{"formula": "Ni2Mo3O8", "sg": "P63mc, hexagonal", "case": "point defect V_Mo^{0}, 26-atom simulation cell", "xc": "SOGGA11", "net spin magnetisation per cell [μ_B]": 8, "largest single-site spin moment (m_max) [μ_B]": 1.566}
{"formula": "indium sulfide", "sg": "Fddd, orthorhombic", "case": "point defect V_In^{0} (site 1 of 2), 40-atom simulation cell", "xc": "B3PW91", "net spin magnetisation per cell [μ_B]": 3, "largest single-site spin moment (m_max) [μ_B]": 0.455}
{"formula": "Na2NiCrF7", "sg": "Imma, orthorhombic", "case": "point defect V_F^{0} (next to 1 Cr and 1 Ni), 44-atom simulation cell", "xc": "DFT-PBEsol", "remark": "not the ground state", "net spin magnetisation per cell [μ_B]": 19, "largest single-site spin moment (m_max) [μ_B]": 2.586}
{"formula": "Ga3Al3PAs5", "sg": "Pmm2, orthorhombic", "case": "point defect Ga_As^{0} (next to 4 Al), 24-atom simulation cell", "xc": "DFT (LDA)", "remark": "doubtful", "net spin magnetisation per cell [μ_B]": 0.319, "largest single-site spin moment (m_max) [μ_B]": 0.040}
{"formula": "zinc aluminate spinel", "sg": "Fd-3m, cubic", "case": "point defect Nb_Zn, 1 out of 8", "xc": "DFT-PBEsol", "remark": "doubtful: the moment doesn't fit the electron count, so bands are partly filled on this k-mesh", "net spin magnetisation per cell [μ_B]": 2.482, "largest single-site spin moment (m_max) [μ_B]": 1.643}
{"formula": "Cs2SiH6", "sg": "Fm-3m, cubic", "case": "point defect H_i^{0}, 36-atom simulation cell", "xc": "mBEEF", "net spin magnetisation per cell [μ_B]": 1, "largest single-site spin moment (m_max) [μ_B]": 0.114}
{"formula": "TaTe4", "sg": "C2/c", "case": "Co substituting for Ta, 1 in 6", "xc": "DFT (LDA)", "remark": "doubtful: the moment doesn't fit the electron count, so bands are partly filled on this k-mesh", "net spin magnetisation per cell [μ_B]": 2.855, "largest single-site spin moment (m_max) [μ_B]": 1.665}
{"formula": "beta-gallium selenide", "sg": "P63/mmc, hexagonal", "case": "point defect Co_Se, 1 out of 16", "xc": "optPBE-vdW", "remark": "doubtful", "net spin magnetisation per cell [μ_B]": 1.002}
{"formula": "wolframite-type magnesium tungstate", "case": "point defect Mo_Mg, 1 out of 4", "xc": "DFT (r2SCAN)", "net spin magnetisation per cell [μ_B]": 4}
{"formula": "ramsdellite titanium dioxide", "sg": "Pnma, orthorhombic", "case": "point defect Gd_Ti, 1 out of 8", "xc": "DFT (r2SCAN)", "net spin magnetisation per cell [μ_B]": 6, "largest single-site spin moment (m_max) [μ_B]": 6.747}
{"formula": "Nb6Mn3O11", "sg": "P-3m1, trigonal", "case": "point defect V_Mn^{0} (6-fold site), 40-atom simulation cell", "xc": "DFT (r2SCAN)", "remark": "not the ground state", "net spin magnetisation per cell [μ_B]": 23, "largest single-site spin moment (m_max) [μ_B]": 4.344}
{"formula": "CaLa2ZrO6", "sg": "P21/c, monoclinic", "case": "point defect F_O (site 3 of 3), 1 out of 24", "xc": "DFT-PBEsol", "net spin magnetisation per cell [μ_B]": 1, "largest single-site spin moment (m_max) [μ_B]": 0.215}
{"formula": "Hf3ZrS7Se", "sg": "Pm, monoclinic", "case": "point defect V_S^{0} (site 1 of 7), 24-atom simulation cell", "xc": "rVV10", "remark": "doubtful", "net spin magnetisation per cell [μ_B]": 0.262, "largest single-site spin moment (m_max) [μ_B]": 0.035}
{"formula": "rhombohedral perovskite lanthanum gallate", "case": "point defect Ti_Ga, 25% Ti substitution", "xc": "TASK", "net spin magnetisation per cell [μ_B]": 1, "largest single-site spin moment (m_max) [μ_B]": 0.855}
{"formula": "Li2NbO3", "sg": "C2/m", "case": "V substituting for Nb, 1 in 6", "xc": "optB88-vdW", "net spin magnetisation per cell [μ_B]": 2, "largest single-site spin moment (m_max) [μ_B]": 1.654}
{"formula": "AgCo2GaF8", "sg": "Cmmm, orthorhombic", "case": "point defect Pb_Ag, 1 out of 4", "xc": "DFT-PBEsol", "remark": "not the ground state", "net spin magnetisation per cell [μ_B]": 23, "largest single-site spin moment (m_max) [μ_B]": 2.520}
{"formula": "NaCl-type tin selenide", "case": "point defect Mo_Sn, 1 out of 16", "xc": "DFT (r2SCAN)", "remark": "doubtful: the moment doesn't fit the electron count, so bands are partly filled on this k-mesh", "net spin magnetisation per cell [μ_B]": 3.751, "largest single-site spin moment (m_max) [μ_B]": 2.768}
{"formula": "RbClF", "sg": "I4/mmm, tetragonal", "case": "point defect V_F^{0}, 30-atom simulation cell", "xc": "DFT-PBEsol", "net spin magnetisation per cell [μ_B]": 1, "largest single-site spin moment (m_max) [μ_B]": 0.442}
{"formula": "Mg12CSe11", "sg": "R3, rhombohedral", "case": "far configuration", "xc": "DFT (LDA)", "net spin magnetisation per cell [μ_B]": 4.001, "largest single-site spin moment (m_max) [μ_B]": 0.688}
{"formula": "Cs3H2Br", "sg": "P-3m1, trigonal", "case": "point defect V_H^{0}, 24-atom simulation cell", "xc": "MS0", "net spin magnetisation per cell [μ_B]": 1.003, "largest single-site spin moment (m_max) [μ_B]": 0.019}
{"formula": "LiCa2NSe", "sg": "P4/mmm, tetragonal", "case": "point defect Ge_N, 1 out of 8", "xc": "DFT (r2SCAN)", "net spin magnetisation per cell [μ_B]": 1, "largest single-site spin moment (m_max) [μ_B]": 0.251}
{"formula": "Rb2PtTe2", "sg": "C2/m, monoclinic", "case": "point defect Li_Pt, 1 out of 7", "xc": "optB88-vdW", "remark": "doubtful", "net spin magnetisation per cell [μ_B]": 0.447, "largest single-site spin moment (m_max) [μ_B]": 0.079}
{"formula": "fergusonite yttrium tantalate", "sg": "C2/c, monoclinic", "case": "point defect Ca_Ta, 1 out of 4", "xc": "MS-B86bl", "net spin magnetisation per cell [μ_B]": 3.001, "largest single-site spin moment (m_max) [μ_B]": 0.551}
{"formula": "BaMnP2S8", "sg": "P-3, trigonal", "case": "point defect As_P, 1 out of 6", "xc": "DFT (r2SCAN)", "net spin magnetisation per cell [μ_B]": 9, "largest single-site spin moment (m_max) [μ_B]": 3.133}
{"formula": "Cs2PaF7", "sg": "C2/c, monoclinic", "case": "point defect Li_i^{0}, 40-atom simulation cell", "xc": "DFT-PBEsol", "net spin magnetisation per cell [μ_B]": 1, "largest single-site spin moment (m_max) [μ_B]": 0.291}
{"formula": "ZnAl2GeN4", "sg": "I-42m, tetragonal", "case": "point defect B_Ge, 1 out of 5", "xc": "DFT (LDA)", "net spin magnetisation per cell [μ_B]": 0.989, "largest single-site spin moment (m_max) [μ_B]": 0.095}
{"formula": "CrAuF6", "sg": "R-3, rhombohedral", "case": "point defect F_i^{0}, 32-atom simulation cell", "xc": "r²SCAN+rVV10", "remark": "doubtful: the cell isn't fully relaxed", "net spin magnetisation per cell [μ_B]": 7.001, "largest single-site spin moment (m_max) [μ_B]": 2.302}
{"formula": "chalcopyrite copper indium telluride", "case": "point defect W_In, 1 out of 8", "xc": "r²SCAN+rVV10", "net spin magnetisation per cell [μ_B]": 1, "largest single-site spin moment (m_max) [μ_B]": 0.738}
{"formula": "red lead (Pb3O4)", "case": "point defect Cr_Pb (6-fold site), 1 out of 12", "xc": "DFT-PBEsol", "net spin magnetisation per cell [μ_B]": 2, "largest single-site spin moment (m_max) [μ_B]": 1.670}
{"formula": "Ag2ZnSiO4", "sg": "Pc", "case": "Re substituting for Zn, 1 in 4", "xc": "r²SCAN+D3(BJ)-ATM", "net spin magnetisation per cell [μ_B]": 3, "largest single-site spin moment (m_max) [μ_B]": 1.576}
{"formula": "pseudo-hollandite TlCr5S8", "case": "point defect V_S^{0} (site 2 of 4), 28-atom simulation cell", "xc": "r²SCAN+rVV10", "remark": "not the ground state", "net spin magnetisation per cell [μ_B]": 32, "largest single-site spin moment (m_max) [μ_B]": 3.312}
{"formula": "MnC2N2S2", "sg": "P-1, triclinic", "case": "point defect V_S^{0}, 28-atom simulation cell", "xc": "HLE17", "net spin magnetisation per cell [μ_B]": 0.009, "largest single-site spin moment (m_max) [μ_B]": 4.569}